Calculated properties

kesterite Ag₂ZnSnTe₄(213) surface by DFT (r2SCAN) (remark: may be polar) -> surface energy 0.36 J/m2